First-principles data

Within PBEsol-1/2 on Cl 3p and Tl 6s, Tl3ZnCl5 (#140) (shells: Cl 3p Tl 6s) is found to have an E_g,dir − E_g (PBEsol-1/2, Cl 3p and Tl 6s corrected) of 0.00 eV.